DFT results

With LAK on r2SCAN geometries, we obtain for an O atom (bonded to 2 In and 1 Ga; 3.14 Å from the defect) at interstitial H (charge -1; as a hydroxyl; nearest metals Ga at 2.6 Å, In at 2.9 Å, In at 3.0 Å, Ga at 3.8 Å and Zn at 3.8 Å) in InGaZnO₄ in a low-density amorphous state at 4.75 g/cm³ (remark: such values missed their lab check; a learned potential made the glass; metals trap two of the electrons, and in HSE06 such forms are almost never as stable as charge +1) a quadrupole coupling C_Q of ¹⁷O of 5.22 MHz.